Crystal & Space group & System & Theory & Remark & Result \\
\hline
cubic NiAgAs & F-43m & - & GGA-PBEsol & - & elastic constant C44 5.32 GPa; Poisson's ratio (Hill average) 0.463; longitudinal speed of sound in a polycrystal 4.048 km/s; transverse speed of sound in a polycrystal 1.063 km/s; elastic Debye temperature 143.6 K \\
tetragonal V2Pd3Zn & P4/mmm & - & r²SCAN & - & volume 14 Å³ per atom \\
hexagonal FeCo4Pd & P6/mmm & - & GGA-PBEsol & - & volume 11 Å³ per atom \\
monoclinic Cd4GeSiO8 & P2/m & +2.4% isotropic strain within the (010) plane & PBE0-1/3 & - & computed band gap 3.5 eV \\
orthorhombic Tl3AgH4 & Imm2 & - & HLE16 & - & computed band gap 1.0 eV \\
trigonal MgZn2O3 & P3m1 & - & GGA-PBEsol & - & lowest optical phonon at the zone centre (negative if imaginary) 54.88 cm⁻¹ \\
tetragonal Ta6ZrRu & I4/mmm & - & PET-MAD-S 1.6 (machine-learned potential) & - & volume 18 Å³ per atom \\
tetragonal Rb2AgHoF6 & I4/m & - & mBEEF & - & largest spin moment on one atom 3.825 μB \\
rhombohedral CdSn3Se4 & R-3m & R3m atomic arrangement with 25% mixed pairs & GGA-PBEsol & - & energy relative to the R-3m order 0.315 meV/atom \\
monoclinic Ag2Sb2MnSe6 & C2/m & - & HSE & - & formation energy -0.3 eV per atom \\
tetragonal Fe5Te4 & I4/m & - & MACE-MPA-0 (machine-learned potential) & - & volume 20 Å³ per atom \\
orthorhombic HgPb3Se2Te2 & Cmmm & -1.2% isotropic strain within the (010) plane & SevenNet-l3i5 (machine-learned potential) & - & energy relative to the unstrained cell 3.353 meV/atom; mean in-plane stress, positive in tension -1.474 GPa \\
monoclinic Bi2Sb2Se3Te3 & Pm & - & SG4 & - & formation energy 0.0 eV per atom \\
triclinic V2Pt2S6TeSe & P1 & - & HSE06+D3(BJ) & doubtful & computed band gap 0.3 eV \\
triclinic C15H30InN3O3S3 & P-1 & - & HSE06+D3 & doubtful: the cell isn't fully relaxed & computed band gap 5.0 eV \\
Cs5AuO2Te & P4/mmm & - & DFT-LDA & doubtful & mean electron effective mass 0.92 electron masses \\
monoclinic AsNS2F6 & C2/m & external pressure of 8 GPa & HSE06+D3 & - & computed smallest direct gap 2.692 eV \\
tetragonal HfZrTi2Ni2Ru2 & P-4m2 & - & HSE & - & computed band gap 0.0 eV \\
Cu9Cd2Ge & P4/mmm & - & r2SCAN+SOC & - & formation energy 0.1 eV per atom \\
trigonal La2Au6Al & P-3m1 & uniaxially strained by +0.8% along [0001] & MACE-MPA-0 (machine-learned potential) & - & energy relative to the unstrained cell 0.187 meV/atom; uniaxial stress, positive in tension 0.331 GPa \\
cubic La3Cu3Bi4 & I-43d & uniaxially strained by +1% along [110] & r²SCAN & - & energy relative to the unstrained cell 0.782 meV/atom; uniaxial stress, positive in tension 1.046 GPa \\
trigonal LiAcFeH6 & P3m1 & uniaxially strained by -1.5% along [0001] & r²SCAN & - & mean electron effective mass 0.95 electron masses \\
tetragonal ErSnO & P4/nmm & - & MACE-MPA-0 (machine-learned potential) & - & bulk modulus 68 GPa \\
ZrO2 & C2/m & - & DFT-LDA & doubtful: it includes the strain energy of another functional's geometry & energy relative to the P3121 structure -372.5 meV/atom \\